Simulation summary

Formula & System & Functional & Remark & q$_{Bader}$(Si) [e] & Total ligand charge by Bader partitioning [e] & Outward displacement of the Si atom [Å] & Minimum Si-surface bond length [Å] & Residual coordination number of the Si atom to the surface \\
\hline
amorphous SiO$_{2}$ with 1.4 free OH per nm² & top Si atom (originally bonded to 4 O) carrying 1 Me2amd (the surface has 1 H on its O atoms; Me2amd = N,N'-dimethylacetamidinate), 1.45 nm² cell & r²SCAN+rVV10 & a state may be metastable; one patch of a glass that a learned potential made; the site is in a strained three-membered ring; the surface is metastable, as it has a lower form & 3.32 & -0.74 & -0.22 & 1.61 & 2 \\